Within rev-vdW-DF2 with HSE06 band edges, a silicon-on-oxygen substitution in rhombohedral barium titanium oxide (chemical potentials referenced to the elemental phases) (remark: an unsure finite-size correction; not checked against measurements) is found to have an energy of defect formation with the Fermi level at the gap centre of 3.41 eV and an equilibrium charge state for a mid-gap Fermi level of 6 e. Hydrogen in an interstitial position in inverse spinel zinc orthostannate (space group P4_122, No. 91) (chemical potentials referenced to the elemental phases) was studied in rev-vdW-DF2 with HSE06 band edges (remark: a lower state may be missing; not checked against measurements), where its energy of defect formation with the Fermi level at the gap centre equals -0.74 eV and its equilibrium charge state for a mid-gap Fermi level equals 1 e. A lithium-on-hafnium substitution in tetragonal hafnium dioxide (chemical potentials referenced to the elemental phases) was studied in hybrid DFT (HSE06) (remark: not converged with the cell's size; a hybrid suits this metal reservoir poorly; not checked against measurements), where its energy of defect formation with the Fermi level at the gap centre equals 5.63 eV, its equilibrium charge state for a mid-gap Fermi level equals -3 e, its E_form at the VBM (q = +2) equals 7.45 eV, its E_form at the VBM (q = +1) equals 8.37 eV, its E_form at the VBM (q = -1) equals 11.64 eV and its E_form at the VBM (q = -3) equals 15.13 eV. Within rev-vdW-DF2 with HSE06 band edges, a gadolinium-on-scandium substitution in ScAl7N8 (space group Cm, No. 8) (ordered structure, atoms exchanged with the bulk elements) (remark: the guest's 4f shell is frozen; not checked against measurements) is found to have an energy of defect formation with the Fermi level at the gap centre of 2.07 eV and an equilibrium charge state for a mid-gap Fermi level of 0.00 e. Gd on Zn's site in MgZnO2 (space group Pmc21) (an ordered alloy, with the pure elements as reservoirs) was studied in r2SCAN with HSE06 band edges (remark: the guest's 4f shell is frozen; not checked against measurements), where its energy of defect formation with the Fermi level at the gap centre equals -4.32 eV and its equilibrium charge state for a mid-gap Fermi level equals 1 e. Within r2SCAN+rVV10 with HSE06 band edges, a tellurium-on-selenium substitution in orthorhombic germanium monoselenide (chemical potentials referenced to the elemental phases) (remark: not checked against measurements) is found to have an energy of defect formation with the Fermi level at the gap centre of 0.53 eV and an equilibrium charge state for a mid-gap Fermi level of 0.00 e. Iron in an interstitial position in luzonite Ga3AlAs4 (ordered structure, atoms exchanged with the bulk elements) was studied in rev-vdW-DF2 with HSE06 band edges (remark: a lower state may be missing; not checked against measurements), where its energy of defect formation with the Fermi level at the gap centre equals 2.54 eV and its equilibrium charge state for a mid-gap Fermi level equals 1 e. Within r2SCAN with HSE06 band edges, a nitrogen-on-phosphorus substitution in Ga3AlP4 (space group P-43m, No. 215) (ordered structure, atoms exchanged with the bulk elements) (remark: not checked against measurements) is found to have an energy of defect formation with the Fermi level at the gap centre of 0.82 eV and an equilibrium charge state for a mid-gap Fermi level of 0.00 e. Within rev-vdW-DF2 with HSE06 band edges, an iridium-on-titanium substitution in tetragonal lead titanium oxide (chemical potentials referenced to the elemental phases) (remark: not checked against measurements) is found to have an energy of defect formation with the Fermi level at the gap centre of 8.22 eV and an equilibrium charge state for a mid-gap Fermi level of -1 e. A rhenium-on-aluminum substitution in GaAl3P4 (space group P-43m, No. 215) (chemically ordered alloy, growth conditions giving the lowest formation energy, Δμ(Re) = -0.13 eV, Δμ(Al) = -0.83 eV with respect to elemental Re and Al) was studied in r2SCAN with HSE06 band edges (remark: not checked against measurements), where its energy of defect formation with the Fermi level at the gap centre equals 2.61 eV. A niobium-on-indium substitution in InAl3As4 (space group P-43m, No. 215) (ordered structure, atoms exchanged with the bulk elements) was studied in r2SCAN with HSE06 band edges (remark: not checked against measurements), where its energy of defect formation with the Fermi level at the gap centre equals 1.62 eV and its equilibrium charge state for a mid-gap Fermi level equals 0.00 e. Within hybrid DFT (HSE06), Pt on In's site in InAlP2 (space group P-4m2) (with the pure elements as reservoirs) (remark: a hybrid suits this metal reservoir poorly; not checked against measurements) is found to have an energy of defect formation with the Fermi level at the gap centre of 1.48 eV, an equilibrium charge state for a mid-gap Fermi level of -1 e, an E_form at the VBM (q = +1) of 1.10 eV, an E_form at the VBM (q = 0) of 1.56 eV, an E_form at the VBM (q = -1) of 2.62 eV and an E_form at the VBM (q = -2) of 4.27 eV. An oxygen-on-selenium substitution in orthorhombic antimony(III) selenide (Wyckoff 4c, CN = 3 (Sb), d_avg = 2.76 Å, μ_i = μ_i(elemental phase)) was studied in hybrid DFT (HSE06) (remark: a lower state may be missing; not checked against measurements), where its energy of defect formation with the Fermi level at the gap centre equals -1.06 eV, its equilibrium charge state for a mid-gap Fermi level equals 0.00 e and its E_form at the VBM (q = 0) equals -1.06 eV. Within rev-vdW-DF2 with HSE06 band edges, a tin-on-cadmium substitution in zinc-blende cadmium telluride (chemical potentials referenced to the elemental phases) (remark: not checked against measurements) is found to have an energy of defect formation with the Fermi level at the gap centre of 1.14 eV and an equilibrium charge state for a mid-gap Fermi level of 1 e. Within rev-vdW-DF2 with HSE06 band edges, a lithium-on-antimony substitution in stibnite (antimony(III) sulfide) (Wyckoff 4c, CN = 6 (S), d_avg = 2.84 Å, μ_i = μ_i(elemental phase)) (remark: a lower state may be missing; not checked against measurements) is found to have an energy of defect formation with the Fermi level at the gap centre of -1.37 eV and an equilibrium charge state for a mid-gap Fermi level of -2 e. Within rev-vdW-DF2 with HSE06 band edges, a niobium-on-zinc substitution in MgZn7Se8 (space group F-43m, No. 216) (ordered alloy, 4b site with 4 Se nearest neighbors at an average distance of 2.47 Å, chemical potentials set to those of the pure elements) (remark: not checked against measurements) is found to have an energy of defect formation with the Fermi level at the gap centre of 1.94 eV and an equilibrium charge state for a mid-gap Fermi level of 1 e.